Simulation summary

crystal, symmetry, system, method, result, measured
orthorhombic Ni2Tm6Si, Immm, -, r²SCAN, volume 22.7 Å³ per atom, -
zinc-blende CdS, F-43m, -, r²SCAN, "electronic permittivity 5.49; lowest optical vibration at Γ 229 cm⁻¹; highest vibration at Γ, with the longitudinal shift 294 cm⁻¹", electronic permittivity = 5.27 (zincblende)
cubic InCu4Gd, F-43m, -, "r²SCAN, with independent particles", film's extinction coefficient k at 193 nm 2.05; film's refractive index n at 193 nm 1.01, -
tau-AlMn, -, (201) surface, r²SCAN, surface energy 1.79 J/m², -